Q: What does r²SCAN give for elpasolite Cs2KInF6 (Fm-3m)?
A: The density ρ is 4.47 g/cm^3, the formation energy with respect to competing phases is -39 meV/atom and the crystal binding energy relative to isolated atoms is 4.00 eV per atom.

Q: What does r2SCAN+rVV10 give for ScAgS2 (P-3m1)?
A: The density ρ is 4.71 g/cm^3 and the crystal binding energy relative to isolated atoms is 4.80 eV per atom.

Q: What does r²SCAN give for Pt3Th (I4/mmm)?
A: The density ρ is 17.89 g/cm^3, the crystal binding energy relative to isolated atoms is 6.80 eV per atom and the N(EF) is 0.282 per eV per atom.

Task: estimate the r²SCAN result for TiNa2O3 (C2/m).
Answer: density ρ 3.55 g/cm^3, formation energy with respect to competing phases 10 meV/atom and crystal binding energy relative to isolated atoms 5.21 eV per atom
Measurements on TiNa2O3 (phase not stated) find a density of 3.19 g/cm³.

Task: estimate the r²SCAN result for PbF2 (P-62c).
Answer: density ρ 8.49 g/cm^3, formation energy with respect to competing phases 5 meV/atom and crystal binding energy relative to isolated atoms 4.08 eV per atom
In the lab, PbF2 (phase not stated) shows a density of 8.24 g/cm³ (298 K) and a cohesive energy of 244.2 kcal/mol.

Q: What does r2SCAN+rVV10 give for PdNa2P2S6 (C2/m)?
A: The density ρ is 2.78 g/cm^3, the formation energy with respect to competing phases is 52 meV/atom and the crystal binding energy relative to isolated atoms is 3.60 eV per atom.

Task: estimate the r²SCAN result for C14 Laves phase Mg2Yb.
Answer: density ρ 4.57 g/cm^3, crystal binding energy relative to isolated atoms 1.94 eV per atom and N(EF) 0.929 per eV per atom

Q: What does optB86b-vdW give for InI (Cmcm)?
A: The density ρ is 5.50 g/cm^3.
Experiment gives it a density of 5310 kg/m³.

Task: estimate the r²SCAN result for ordered Mg0.5Zn0.5Te (F-43m).
Answer: density ρ 4.60 g/cm^3, formation energy with respect to competing phases 23 meV/atom and crystal binding energy relative to isolated atoms 2.72 eV per atom

Q: What does r²SCAN give for TiNbC2 (R-3m)?
A: The density ρ is 6.39 g/cm^3, the formation energy with respect to competing phases is 0 meV/atom, the crystal binding energy relative to isolated atoms is 7.43 eV per atom and the N(EF) is 0.30 per eV per atom.

Q: What does r2SCAN+rVV10 give for Cd5SbTe4 (I-4m2)?
A: The density ρ is 5.77 g/cm^3, the formation energy with respect to competing phases is 68 meV/atom, the crystal binding energy relative to isolated atoms is 2.29 eV per atom and the N(EF) is 0.16 per eV per atom.

Task: estimate the r²SCAN result for ZrSe2 (P-3m1) (no spin).
Answer: density ρ 5.36 g/cm^3 and crystal binding energy relative to isolated atoms 5.05 eV per atom
When ZrSe2 (hexagonal, P-3m1) is measured, the density is 5.48 g/cm³.

Q: What does r²SCAN give for SrBr2 (P-3m1)?
A: The density ρ is 3.52 g/cm^3, the formation energy with respect to competing phases is 39 meV/atom and the crystal binding energy relative to isolated atoms is 3.87 eV per atom.
In experiments on SrBr2 (P4/n), the density is 4.21 g/cm³ and the cohesive energy is 271.8 kcal/mol (298 K).

Q: What does r²SCAN give for Pd4LiH4 (I4/m)?
A: The density ρ is 8.55 g/cm^3, the formation energy with respect to competing phases is 18 meV/atom, the crystal binding energy relative to isolated atoms is 3.24 eV per atom and the N(EF) is 0.23 per eV per atom.

Task: estimate the r²SCAN result for Li2CuAs (F-43m).
Answer: density ρ 4.84 g/cm^3, formation energy with respect to competing phases 48 meV/atom and crystal binding energy relative to isolated atoms 3.02 eV per atom

Task: estimate the r²SCAN result for GaNaTe2 (R3m).
Answer: density ρ 4.50 g/cm^3, crystal binding energy relative to isolated atoms 2.65 eV per atom and N(EF) 0.192 per eV per atom

Task: estimate the r²SCAN result for LiCa2BC2 (P42/mnm).
Answer: density ρ 2.19 g/cm^3, formation energy with respect to competing phases 112 meV/atom and crystal binding energy relative to isolated atoms 4.72 eV per atom

Task: estimate the PBE result for Tl2LiNa2 (I4/mmm).
Answer: density ρ 5.61 g/cm^3, formation energy with respect to competing phases 22 meV/atom, crystal binding energy relative to isolated atoms 1.69 eV per atom and N(EF) 0.46 per eV per atom

Q: What does r²SCAN give for WV4O13 (Pm)?
A: The density ρ is 4.30 g/cm^3, the formation energy with respect to competing phases is 25 meV/atom and the crystal binding energy relative to isolated atoms is 5.95 eV per atom.

Task: estimate the r2SCAN+rVV10 result for GaInS3 (R3m).
Answer: density ρ 4.25 g/cm^3, formation energy with respect to competing phases 21 meV/atom and crystal binding energy relative to isolated atoms 3.76 eV per atom

Task: estimate the r²SCAN result for Ti5Si3O (P63/mcm).
Answer: density ρ 4.64 g/cm^3, formation energy with respect to competing phases -54 meV/atom, crystal binding energy relative to isolated atoms 5.79 eV per atom and N(EF) 0.53 per eV per atom

Q: What does r²SCAN give for ordered Hf0.5Zr0.5N (R-3m)?
A: The density ρ is 10.48 g/cm^3, the formation energy with respect to competing phases is 51 meV/atom and the N(EF) is 0.30 per eV per atom.

Task: estimate the r²SCAN result for ZnPdLiGe (F-43m).
Answer: density ρ 7.38 g/cm^3, crystal binding energy relative to isolated atoms 3.17 eV per atom and N(EF) 0.22 per eV per atom

Q: What does r²SCAN give for CuKO2 (Cmcm)?
A: The density ρ is 3.24 g/cm^3, the formation energy with respect to competing phases is -82 meV/atom and the crystal binding energy relative to isolated atoms is 3.77 eV per atom.

Q: What does r²SCAN give for FeScB2 (Pnma)?
A: The density ρ is 4.99 g/cm^3, the formation energy with respect to competing phases is 89 meV/atom, the crystal binding energy relative to isolated atoms is 5.86 eV per atom and the N(EF) is 0.18 per eV per atom.

Task: estimate the r2SCAN+rVV10 result for TiRb2O3 (Cmce).
Answer: density ρ 3.80 g/cm^3, formation energy with respect to competing phases 24 meV/atom and crystal binding energy relative to isolated atoms 5.18 eV per atom

Task: estimate the r2SCAN+rVV10 result for SrGeSeS (Pmc21).
Answer: density ρ 4.64 g/cm^3, formation energy with respect to competing phases 21 meV/atom and crystal binding energy relative to isolated atoms 4.32 eV per atom

Task: estimate the r²SCAN result for Cd4Pt (Im-3m).
Answer: density ρ 8.87 g/cm^3, crystal binding energy relative to isolated atoms 2.26 eV per atom and N(EF) 0.228 per eV per atom

Q: What does PBEsol give for Al2AcSi2 (I4/mmm)?
A: The density ρ is 5.61 g/cm^3 and the N(EF) is 0.49 per eV per atom.

Q: What does r²SCAN give for LiCaAl4 (R-3m)?
A: The density ρ is 2.17 g/cm^3, the formation energy with respect to competing phases is 55 meV/atom, the crystal binding energy relative to isolated atoms is 3.20 eV per atom and the N(EF) is 0.45 per eV per atom.

Task: estimate the r²SCAN result for SrHg2F6 (I4/mmm).
Answer: density ρ 7.49 g/cm^3 and crystal binding energy relative to isolated atoms 3.37 eV per atom

Task: estimate the r²SCAN result for Ni2TiScP2 (P21/m).
Answer: density ρ 5.76 g/cm^3, formation energy with respect to competing phases 19 meV/atom, crystal binding energy relative to isolated atoms 5.32 eV per atom and N(EF) 0.38 per eV per atom